Simulation summary

When bis(cyclopentadienyl)dimethylhafnium adsorbed on a full inhibitor layer of bis(dimethylamino)dimethylsilane (bound by SiMe2(NMe2)2 + H* → SiC4H12N* + C2H7N; 2.1 per nm²) on amorphous SiO2 with 4.1 OH/nm² (1.45 nm² surface unit cell) is calculated with optB88-vdW//r2SCAN+rVV10 (remark: not checked against measurements; one patch of a glass that a learned potential made; the slab has a lower form), the molecular adsorption energy (negative if bound) is -1.15 eV.
When tricarbonyl(1,3-cyclohexadiene)ruthenium adsorbed on a full inhibitor layer of aniline (bound by aniline → C6H6N* + ½ H2; 1.9 per nm²), less one molecule per cell, on bare Ru(0001) (1.57 nm² cell) is calculated with r2SCAN+rVV10 (remark: not checked against measurements), the molecular adsorption energy (negative if bound) is -4.49 eV.